DFT results

W2SSe3, two-dimensional structure, biaxial strain ε∥ = -0.5%; PBEsol; WF 5.04 eV
rhombohedral SrPbPI (R3m); r2SCANh; calculated band gap 2.19 eV
orthorhombic lithium bisulfide (Pmc21), -3% strain along the [010] axis, no transverse cell relaxation; TASK; calculated band gap 4.89 eV
orthorhombic copper iron tin sulphide (Fmm2), +3% (001) biaxial strain; PBEsol; net magnetic moment μ 0.00 μ_B/atom
tetragonal ZrTiN2 (zirconium titanium nitride) (P4/mmm); PBEsol; heat of formation -1.85 eV atom⁻¹
GeBi2Te4, sheet; PW91; calculated band gap 0.32 eV
B2 SiRu, +1.6% biaxial (001) strain at constant perpendicular cell length; PBEsol; average nearest-neighbor distance ⟨dNN⟩ 2.546 angstrom; shortest Ru–neighbor distance in the first coordination shell 2.546 angstrom; first-shell Ru bond distance (max.) 2.546 angstrom
orthorhombic Ga3AlP2Sb2 (Amm2); PET-MAD-S 1.6 (machine-learned potential); atomic volume 24.4 Å³ per atom
In2GaAs2Sb (P-3m1), -2.4% biaxial strain in the (0001) plane, other dimensions held; WC; density of electronic states g(E) within roughly 0.2 eV on either side of the Fermi level 0.463 states/eV per atom
Cd6Se5Te (Cm), +0.8% biaxial strain in the (100) plane; LDA; a-axis length 22.14 angstrom; b lattice parameter 4.344 angstrom; lattice parameter c 7.096 angstrom; volumetric mass density 5.823 g/cm³; average nearest-neighbor distance ⟨dNN⟩ 2.626 angstrom; shortest Te–neighbor distance in the first coordination shell 2.744 angstrom
trigonal Cu2AlGaO4 (copper aluminum gallium oxide) (P-3m1); SevenNet-l3i5 (machine-learned potential); atomic volume 10.8 Å³ per atom
tetragonal InAlSb2 (indium aluminum antimonide) (P-4m2), external pressure of 4 GPa; PBE+SOC; atomic volume 30.7 Å³ per atom